When the silicon self-interstitial ($\mathrm{Si_{i}}$) in 4H-silicon carbide (spin state with total moment 0 μB for defect charge +4 and 1 μB for defect charge +3, metastable form of the defect at charge +4) is calculated with HSE06 (remark: one charge is never the lowest (negative U); an unsure charge correction), the mass-weighted displacement ΔQ between the charge states (+4/+3) is 1.04 amu^½ Å and the largest displacement of an atom between the charge states (+4/+3) is 0.11 Å.

In the lab, Ge (Fd-3m) shows a defect level above the valence band of 0.12 eV (for Cr, double acceptor, second ionization). When chromium on a lattice site ($\mathrm{Cr_{Ge}}$) in diamond-cubic germanium (space group #227) (minimum-energy configuration at every charge state) is calculated with r2SCAN (remark: one charge would lose its carrier to a band), the transition level above valence band (-1/-2) is 0.68 eV, the pressure coefficient of the transition level's height above the valence band (-1/-2) is 27 meV/GPa and the pressure coefficient of the transition level's depth below the conduction band (-1/-2) is 20 meV/GPa.

When adsorbed BH$_{2}$N(C(CH$_{3}$)(NCH$_{3}$))(CH$_{3}$) on the (111) surface of rhodium is calculated with optB88-vdW//rev-vdW-DF2 (remark: the same calculation in rev-vdW-DF2 missed its lab check on binding energies), the harmonic free energy of adsorption at 10 Pa (200 °C) is -1.22 eV, the harmonic free energy of adsorption at 10 Pa (300 °C) is -0.90 eV and the harmonic free energy of adsorption at 10 Pa (400 °C) is -0.59 eV.

When oxidative attack by peroxyacetic acid on the Si–H bond of SiH$_{2}$F-H in aqueous medium (reactants plus 3 explicit H2O, etchant conc. 1 M, multistep oxidative route) is calculated with ωB97M-V/C-PCM//B3LYP-D4 (remark: this method missed its lab check), the Gibbs energy barrier at 25 °C (largest rise from the reactants or any minimum reached first) is 97.8 kJ/mol and the log10 of the Eyring rate per bond in s⁻¹ (25 °C, 1 mol/L of etchant) is -4.3.

When the etch step (*NH)SiF3 + H2O(g) → *NH2 + SiF3(OH)(g) (H2O breaking the last Si-N back bond) on hydroxylated (101) face of α-cristobalite (SiO$_{2}$) bearing 4.9 Q³ silanols per nm² (A$_{cell}$ = 1.63 nm²) is calculated with HSE06-D3(BJ)//r2SCAN+rVV10 with a ωB97M-V cluster correction (remark: not checked against measurements; a better way to the gas may need less), the desorption energy of the gaseous product is 0.95 eV.

When wurtzite AlN with Be on 4.17% of the cation sites and O on 4.17% of the anion sites (stress-free, one quasi-random Al46Be2N46O2 cell, uniform polarization reversal through the layered hexagonal structure) is calculated with HSE06 on r2SCAN+rVV10 geometries, the calculated band gap (at the transition state) is 4.67 eV.

We ran transition-state theory on optB88-vdW//r2SCAN+rVV10 on bis(cyclopentadienyl)dimethylhafnium adsorbed on a full inhibitor layer of (dimethylamino)trimethylsilane (bound by SiMe3(NMe2) + H* → SiC3H9* + C2H7N; 2.5 per nm²), less one molecule per cell, on a-HfO$_{2}$ with an OH site density of 6.7 sites/nm² (1.19 nm² supercell, gas pressure 10 Pa) (remark: not checked against measurements; one patch of a glass that a learned potential made; with estimated vibrations) and found that its log10 of the equilibrium fractional coverage by the intact molecule, ignoring reactions (250 °C) is -2.5.

When the protolytic elimination of CH$_{4}$ from Al(CH$_{3}$)$_{2}$Cl + HI to form Al(CH$_{3}$)ClI in the gas phase is calculated with PBE0-D3(BJ)//ωB97X-D3(BJ) (remark: the same calculation in ωB97M-V missed its lab check on activation energies), the activation enthalpy at 298 K (from separated reactants, singlet path) is -2.8 kJ/mol.